{"compound": "3C-SiC", "space_group": "F-43m", "system": "Al on Si's site next to B on Si's site, in its lowest form at each charge", "method": "r2SCAN meta-GGA", "remark": "the pair may not be bound; not checked against measurements", "V_rel (q = -2, E_F = VBM) [Å^3]": -2.1, "defect relaxation volume in charge state -2 at E_F = E_CBM [Å^3]": -1.2, "(dE_f/dε_∥)_min over orientations, (001) biaxial strain, tension positive, q = -2, E_F = E_VBM [meV/%]": 35, "(dE_f/dε_∥)_max over orientations, (001) biaxial strain, tension positive, q = -2, E_F = E_VBM [meV/%]": 44, "minimum ∂E_form/∂ε over orientations, uniaxial tension along [110] with lateral relaxation, charge state -2, Fermi level at E_v [meV/%]": 17, "formation energy change per unit tensile strain under [110] uniaxial stress, highest value over orientations, q = -2, E_F at the valence band maximum [meV/%]": 26}
{"compound": "pristine Mo(110)", "system": "C atom (in C8H13Pt; bonded to H and 2 C, and to 2 Mo of the surface) of the adsorbed product of the step Pt(MeCp)Me3 → Pt(MeCp)Me2* + Me*, θ = 0.89 nm⁻²", "method": "RPBE ΔSCF on r2SCAN+rVV10 geometries", "remark": "not checked against measurements; the product may have lower forms", "core-level C 1s binding-energy shift (relative to C bonded to H, 2 C and Pt in gaseous Pt(MeCp)Me3, C-C 1.43 Å, C-Pt 2.33 Å, after adding the adsorbate-free surface's work function) [eV]": -1.30}
{"compound": "bare Pt(111) surface", "system": "etch step CF4(g) → CF3 (on 1 Pt) + F (on 1 Pt) (CF4 breaking its C-F bond), lateral cell area of 1.07 nm²", "method": "r2SCAN+rVV10", "remark": "not checked against measurements; its electronic state is in doubt", "adsorption energy before reaction (negative if bound) [eV]": -0.27, "energy change from the separated reactants to the product [eV]": 0.11}
{"compound": "Gd-doped polar orthorhombic Hf0.25Zr0.75O2 (Pca2₁) with Gd on 6.25% of cation sites and charge-compensating vacancies on 1.56% of O sites", "system": "stress-free, single Zr23Hf7Gd2O63 special quasirandom structure, collective polarization reversal through the nonpolar tetragonal intermediate", "method": "DFT (PBEsol)", "remark": "not checked against measurements", "ferroelectric switching barrier [meV per formula unit]": 37.2, "energy of the switched state relative to the initial state, with the dopant sites unchanged [meV per formula unit]": 17.8, "P_s = ΔP/2 along the c axis [μC cm⁻²]": 48.9}